Calculated properties

At the r2SCAN level, Ca3IrN3 (Cmcm) shows a net magnetization of 0.0 μ_B/atom.

According to r2SCAN, MgGe(BO3)2 (R-3) has a formation energy from the elements of -2.5 eV per atom.

According to Boltzmann equation in r2SCAN+rVV10, with Se's mass set to 127.6, BiGa2Se4 (P4/nnc) (temperature: 300, grain: 20, mass of: Se, mass: 127.6) has a coherence fraction κC/(κP + κC) at 300 K from r2SCAN BTE calculations with one element's mass modified of 4.89 %, a four-phonon contribution to the total scattering rate of heat-carrying phonons at 300 K with one element's mass modified (BTE, r2SCAN) of 7.0 %, a mean free path above which phonons carry half of the heat at 300 K (Boltzmann transport equation, r²SCAN, altered mass for one element) of 57.5 nm, a lattice thermal conductivity along the a axis at 300 K from the Boltzmann transport equation in r2SCAN with the atomic mass of one element changed of 1.94 W/(m K), a b-axis lattice thermal conductivity at 300 K (BTE, r2SCAN) with the atomic mass of one element changed of 1.94 W/(m K) and a c-axis lattice thermal conductivity at 300 K from the Boltzmann transport equation in r2SCAN with the atomic mass of one element altered of 4.10 W/(m K).

Experimentally, InP (zincblende, F-43m) has a thermal conductivity of 68 W/(m K) (298 K). At the Boltzmann equation in r2SCAN level, wurtzite InP (P63mc) shows a r2SCAN BTE coherent share of κ_lat at 300 K of 0.05 %, a max-to-min anisotropy ratio of the phonon thermal conductivity at 300 K from r²SCAN BTE calculations of 1.02, a lattice contribution to the thermal conductivity along the least conducting axis at 300 K, calculated by solving the BTE with the r²SCAN functional of 62.48 W/(m K), a mean ratio of phonon line width to phonon frequency at 300 K (DFT-BTE, r2SCAN) of 0.25 %, a r2SCAN BTE lattice thermal conductivity at 300 K, averaged over x, y and z of 62.87 W/(m K) and a direction-averaged κL (r2SCAN, 300 K, 20 nm grains) of 5.06 W/(m K).

When BaCl2 (Pnma) is measured, the density is 3.9 g/cm³ (298 K) and the cohesive energy is 1282 kJ/mol, or 4.429 eV per atom (298.15 K, enthalpy of atomisation at 298 K). According to r2SCAN+rVV10, fluorite-type barium chloride has a theoretical density of 3.57 g cm⁻³, a decomposition energy ΔEd (compound minus competing phases) of 15 meV atom⁻¹ and an E_coh per atom of 4.63 eV per atom.

According to Boltzmann equation in r2SCAN, with Mg's mass set to 112.4, Cd3Mg2S4Te (Cmc2_1) (temperature: 300, grain: 20, mass of: Mg, mass: 112.4) has a κl,avg (T = 300 K, grain size 20 nm, BTE/r2SCAN, mass of one species altered) of 1.29 W/(m K).

At the r2SCAN level, GeTe4U (Cmc2_1) shows a net magnetization of 0.0 μ_B/atom.

According to r2SCAN, a (001) slab of Al4Y3 (Immm) has a work function Φ of 2.5 eV.

According to perturbation theory (r2SCAN), HfO4Zn2 (C2/m) has an ε∞ used in AMSET of 3.9.

At the the Boltzmann equation for a metal (r2SCAN, scaled by Ziman's formula, with PBEsol's spin-orbit correction) level, AsAu2CuTe4 (I-42m) shows a phonon-limited resistivity at 77 K from the Ziman formula (r2SCAN, including any spin-orbit correction) of 38.71 micro-ohm cm.

At the r2SCAN level, fcc yttrium (Fm-3m) shows a r.m.s. velocity on the Fermi surface of 3.63 10⁵ m/s, an a-axis plasma frequency of 4.14 eV, a plasma frequency ωp along b of 4.14 eV and an ωp,c of 4.14 eV.

According to r2SCAN, CrB-type GaPr (remark: 4f levels left out) has a computed band-gap energy of 0.0 eV.